Calculated properties

Compound  Symmetry  System  Functional  Remark  Result
ordered Ga0.8Al0.2P  Imm2  (100) surface, 5.8 Å film  DFT-PBE  -  mean nearest-neighbour (NN) spacing 2.359 angstrom; height difference between the highest and lowest nuclei in the film 4.319 angstrom; closest atom–atom distance 2.338 angstrom
NiAs-type PtBi  -  (10-10) surface, 11.3 Å film  DFT-PBEsol  -  mean nearest-neighbour (NN) spacing 2.779 angstrom; height difference between the highest and lowest nuclei in the film 9.732 angstrom; closest atom–atom distance 2.732 angstrom
wurtzite CuCl  -  (11-20) surface, 3.8 Å film  DFT-PBE  -  mean nearest-neighbour (NN) spacing 2.239 angstrom; height difference between the highest and lowest nuclei in the film 2.155 angstrom; closest atom–atom distance 2.239 angstrom
WC-type MoC  -  (11-20) surface, 8.8 Å film  DFT-PBE  -  mean nearest-neighbour (NN) spacing 2.129 angstrom; height difference between the highest and lowest nuclei in the film 7.110 angstrom; closest atom–atom distance 2.031 angstrom
InGaAlN3  P3m1  (11-20) surface, 9.9 Å film  DFT-PBE  -  mean nearest-neighbour (NN) spacing 1.928 angstrom; height difference between the highest and lowest nuclei in the film 8.940 angstrom; closest atom–atom distance 1.798 angstrom
Te  Pm-3m  (111) surface, 3.6 Å film  DFT-PBEsol  -  mean nearest-neighbour (NN) spacing 2.817 angstrom; height difference between the highest and lowest nuclei in the film 1.148 angstrom; closest atom–atom distance 2.817 angstrom
TiNbCu2  P2/m  (100) surface, 9.6 Å film  DFT-PBEsol  -  mean nearest-neighbour (NN) spacing 2.605 angstrom; height difference between the highest and lowest nuclei in the film 7.704 angstrom; closest atom–atom distance 2.557 angstrom
ordered Sn0.5Ge0.5SSe  Pm  2D sheet, 4 layers  PBE+D3(BJ)  -  mean nearest-neighbour (NN) spacing 2.526 angstrom; out-of-plane distance between the outermost atoms 20.70 angstrom; average spacing between neighboring layers 5.889 angstrom
RuCu2Al6  P-3m1  (10-10) surface, 7.1 Å film  DFT-PBE  -  mean nearest-neighbour (NN) spacing 2.462 angstrom; height difference between the highest and lowest nuclei in the film 5.847 angstrom; closest atom–atom distance 2.423 angstrom
hexagonal CsMgCl3  -  (11-20) surface, 11.2 Å film  DFT-PBE  -  mean nearest-neighbour (NN) spacing 2.701 angstrom; height difference between the highest and lowest nuclei in the film 10.71 angstrom; closest atom–atom distance 2.450 angstrom
CV2  P-3m1  (11-20) surface, 7.2 Å film  DFT-PBEsol  -  mean nearest-neighbour (NN) spacing 1.976 angstrom; height difference between the highest and lowest nuclei in the film 5.797 angstrom; closest atom–atom distance 1.948 angstrom
Hf2Zr3C2N3  Immm  (010) surface, 6.8 Å film  DFT-PBEsol  -  mean nearest-neighbour (NN) spacing 2.223 angstrom; height difference between the highest and lowest nuclei in the film 4.704 angstrom; closest atom–atom distance 2.148 angstrom
1T-LiTiS2  -  (10-10) surface, 14.7 Å film  DFT-PBEsol  -  mean nearest-neighbour (NN) spacing 2.423 angstrom; height difference between the highest and lowest nuclei in the film 13.70 angstrom; closest atom–atom distance 2.284 angstrom
PdTa2Se5  Cmcm  2D sheet, 2 layers  PBE+D3(BJ)  -  mean nearest-neighbour (NN) spacing 2.553 angstrom; out-of-plane distance between the outermost atoms 11.30 angstrom; average spacing between neighboring layers 6.455 angstrom
Co3Ga  P63/mmc  (0001) surface, 6.1 Å film  DFT-PBEsol  -  mean nearest-neighbour (NN) spacing 2.452 angstrom; height difference between the highest and lowest nuclei in the film 4.457 angstrom; closest atom–atom distance 2.437 angstrom
ordered Cd0.5Zn0.5  -  thin film exposing the (11-20) face, about 9 Å thick, with In for the outermost Cd  DFT-PBE  -  mean nearest-neighbour (NN) spacing 2.736 angstrom; out-of-plane distance between the outermost atoms 8.432 angstrom; substituent–host nearest-neighbor distance in the film 3.045 angstrom
FePd  P63/mmc  (10-10) surface, 9.3 Å film  DFT-PBEsol  -  mean nearest-neighbour (NN) spacing 2.532 angstrom; height difference between the highest and lowest nuclei in the film 8.319 angstrom; closest atom–atom distance 2.483 angstrom
α-cristobalite SiO2  P41212  (001) surface, 10.7 Å film  DFT-PBE  -  mean nearest-neighbour (NN) spacing 1.611 angstrom; height difference between the highest and lowest nuclei in the film 9.880 angstrom; closest atom–atom distance 1.533 angstrom
TiFeS2  P-3m1  (10-10) surface, 8.7 Å film  DFT-PBE  -  mean nearest-neighbour (NN) spacing 2.346 angstrom; height difference between the highest and lowest nuclei in the film 7.763 angstrom; closest atom–atom distance 2.255 angstrom
CdSnPSb  R3m  (11-20) surface, 6.6 Å film  DFT-PBE  -  mean nearest-neighbour (NN) spacing 2.595 angstrom; height difference between the highest and lowest nuclei in the film 5.048 angstrom; closest atom–atom distance 2.436 angstrom
L12 ScIn3  -  (111) surface, 10.3 Å film  DFT-PBEsol  -  mean nearest-neighbour (NN) spacing 3.061 angstrom; height difference between the highest and lowest nuclei in the film 8.117 angstrom; closest atom–atom distance 3.012 angstrom
BiCrS2Br2  Pmm2  sheet, 1 layer  rev-vdW-DF2  -  mean nearest-neighbour (NN) spacing 2.589 angstrom; out-of-plane distance between the outermost atoms 6.343 angstrom; a-axis lattice constant 3.744 angstrom; b 5.114 angstrom
ordered In0.5Ga0.5N  Cm  (010) surface, 8.5 Å film  DFT-PBE  -  mean nearest-neighbour (NN) spacing 1.983 angstrom; height difference between the highest and lowest nuclei in the film 7.119 angstrom; closest atom–atom distance 1.867 angstrom
PtSTe  P3m1  (11-20) surface, 3.8 Å film  DFT-PBEsol  -  mean nearest-neighbour (NN) spacing 2.294 angstrom; height difference between the highest and lowest nuclei in the film 2.959 angstrom; closest atom–atom distance 2.220 angstrom
MnSi2  I4/mcm  (101) surface, 7.2 Å film  DFT-PBE  doubtful  mean nearest-neighbour (NN) spacing 2.323 angstrom; height difference between the highest and lowest nuclei in the film 5.810 angstrom; closest atom–atom distance 2.220 angstrom
V2CSi  R-3m  (11-20) surface, 8.6 Å film  DFT-r2SCAN  -  mean nearest-neighbour (NN) spacing 2.118 angstrom; height difference between the highest and lowest nuclei in the film 7.377 angstrom; closest atom–atom distance 1.954 angstrom
Ba2LaNbO6  C2/m  (010) surface, 6.1 Å film  DFT-PBEsol  -  mean nearest-neighbour (NN) spacing 2.126 angstrom; height difference between the highest and lowest nuclei in the film 4.897 angstrom; closest atom–atom distance 1.834 angstrom
CsCl-type SrCd  -  (110) surface, 14.0 Å film  DFT-r2SCAN  -  mean nearest-neighbour (NN) spacing 3.426 angstrom; height difference between the highest and lowest nuclei in the film 11.57 angstrom; closest atom–atom distance 3.368 angstrom
ordered Sc0.75Ga0.25N  I4/mmm  (100) surface, 6.7 Å film  DFT-PBE  -  mean nearest-neighbour (NN) spacing 2.175 angstrom; height difference between the highest and lowest nuclei in the film 4.427 angstrom; closest atom–atom distance 2.086 angstrom
TiNbSi4  F222  (110) surface, 4.1 Å film  DFT-PBEsol  -  mean nearest-neighbour (NN) spacing 2.487 angstrom; height difference between the highest and lowest nuclei in the film 2.271 angstrom; closest atom–atom distance 2.453 angstrom
C49 TiSi2  -  (001) surface, 7.2 Å film  DFT-PBE  -  mean nearest-neighbour (NN) spacing 2.466 angstrom; height difference between the highest and lowest nuclei in the film 5.575 angstrom; closest atom–atom distance 2.375 angstrom
Ta2WMo2  Fmmm  (010) surface, 4.6 Å film  DFT-r2SCAN  -  mean nearest-neighbour (NN) spacing 2.619 angstrom; height difference between the highest and lowest nuclei in the film 2.333 angstrom; closest atom–atom distance 2.519 angstrom